Simulation summary

Formula; System; Functional; Remark; ¹¹⁵In Fermi contact hyperfine coupling [MHz]; Principal hyperfine parameter Aii of ¹¹⁵In (smallest in magnitude) [MHz]; ¹¹⁵In hyperfine interaction along the principal axis of second-strongest coupling [MHz]; ¹¹⁵In hyperfine coupling tensor principal component (largest in magnitude) [MHz]
am-InGaZnO4; "In atom (neighbours O at 2.06, 2.12, 2.15, 2.20 and 2.31 Å; nearest metal In at 3.27 Å; 4.99 Å from the defect) at an O vacancy (charge +1; the missing O was bonded to 1 In and 3 Zn; nearest metals Zn at 1.9 Å, Zn at 2.0 Å, In at 2.2 Å, Zn at 2.4 Å and Ga at 3.4 Å)"; DFT-r2SCAN; "not checked against measurements; a learned potential made the glass; it may ionize in a larger cell; this method's Ga and In couplings were 30 to 70% too small in two measured radicals; the isotropic part lacks core polarization; this form is never the stable one in HSE06"; 253; 251; 251; 257